1. Cmcm KCuO2(010)/Fm-3m CaSe(100) heterointerface: r²SCAN+rVV10 with HSE06 band edges valence band discontinuity ΔE_v (positive if higher in KCuO2) 0.0309 eV, conduction band discontinuity ΔE_c (positive if higher in KCuO2) 0.127 eV
2. P6_3/mmc AgCoO2(10-10)/F-43m AlAs(110) heterointerface: r²SCAN+rVV10 with HSE06 band edges valence band discontinuity ΔE_v (positive if higher in AgCoO2) -1.02 eV, conduction band discontinuity ΔE_c (positive if higher in AgCoO2) -0.201 eV
3. P-42_1m BaS3(100)/Pnma MoO3(100) heterointerface: r²SCAN+rVV10 with HSE06 band edges valence band discontinuity ΔE_v (positive if higher in BaS3) 2.38 eV, conduction band discontinuity ΔE_c (positive if higher in BaS3) 1.63 eV
4. R-3c AlF3(10-14) on I-42d CdSnAs2(110), fit 2: r²SCAN+rVV10 with HSE06 band edges valence band discontinuity ΔE_v (positive if higher in AlF3) -6.97 eV, conduction band discontinuity ΔE_c (positive if higher in AlF3) 3.58 eV
5. Pnma CaSc2O4(100) on P63/mmc GaS(0001): r²SCAN+rVV10 with HSE06 band edges valence band discontinuity ΔE_v (positive if higher in CaSc2O4) 0.619 eV, conduction band discontinuity ΔE_c (positive if higher in CaSc2O4) 3.54 eV
6. P-4m2 Si3Ge(112) [diamond structure (110)]/I4_1/amd HfSiO4(101) heterointerface: r²SCAN+rVV10 with HSE06 band edges valence band discontinuity ΔE_v (positive if higher in Si3Ge) 3.14 eV, conduction band discontinuity ΔE_c (positive if higher in Si3Ge) -3.32 eV
7. I4/mmm Ba2PbO4(001)/Pbam PbZrO3(001) heterointerface: r²SCAN+rVV10 with HSE06 band edges valence band discontinuity ΔE_v (positive if higher in Ba2PbO4) -0.712 eV, conduction band discontinuity ΔE_c (positive if higher in Ba2PbO4) -1.84 eV
8. R-3c Cr2O3(01-12)/Fd-3m Si(110) heterointerface, fit 2: r²SCAN+rVV10 with HSE06 band edges valence band discontinuity ΔE_v (positive if higher in Cr2O3) -2.44 eV, conduction band discontinuity ΔE_c (positive if higher in Cr2O3) 0.987 eV
9. Fd-3m La2Zr2O7(110)/I-42d CuInS2(110) heterointerface: r²SCAN+rVV10 with HSE06 band edges valence band discontinuity ΔE_v (positive if higher in La2Zr2O7) -2.32 eV, conduction band discontinuity ΔE_c (positive if higher in La2Zr2O7) 2.03 eV
10. Cmc2_1 HfGeTe4(010)/Fd-3m MgAl2O4(110) heterointerface: r²SCAN+rVV10 with HSE06 band edges valence band discontinuity ΔE_v (positive if higher in HfGeTe4) 3.37 eV, conduction band discontinuity ΔE_c (positive if higher in HfGeTe4) -3.24 eV
11. I4/mmm XeF2(101)/F-43m InP(110) heterointerface: r²SCAN+rVV10 with HSE06 band edges valence band discontinuity ΔE_v (positive if higher in XeF2) -1.92 eV, conduction band discontinuity ΔE_c (positive if higher in XeF2) 0.573 eV
12. P3_121 BiPO4(0001)/P-3m1 La2O3(0001) heterointerface: r²SCAN+rVV10 with HSE06 band edges valence band discontinuity ΔE_v (positive if higher in BiPO4) -0.778 eV, conduction band discontinuity ΔE_c (positive if higher in BiPO4) -0.965 eV
13. Pnma SrCaSn(001)/P6_3mc CdSe(0001)B heterointerface, fit 2: r²SCAN+rVV10 with HSE06 band edges valence band discontinuity ΔE_v (positive if higher in SrCaSn) 1.80 eV, conduction band discontinuity ΔE_c (positive if higher in SrCaSn) 0.966 eV
14. P42/mnm GeO2(100) on R-3m Bi2Te2Se(0001): r²SCAN+rVV10 with HSE06 band edges valence band discontinuity ΔE_v (positive if higher in GeO2) -3.40 eV, conduction band discontinuity ΔE_c (positive if higher in GeO2) 0.0524 eV
15. Fm-3m NaCl(100)/P2_13 ZrOS(100) heterointerface: r²SCAN+rVV10 with HSE06 band edges valence band discontinuity ΔE_v (positive if higher in NaCl) -2.51 eV, conduction band discontinuity ΔE_c (positive if higher in NaCl) 0.694 eV
16. P63mc CdSe(11-20) on P42/nmc ZrO2(001): r²SCAN+rVV10 with HSE06 band edges valence band discontinuity ΔE_v (positive if higher in CdSe) 2.39 eV, conduction band discontinuity ΔE_c (positive if higher in CdSe) -1.84 eV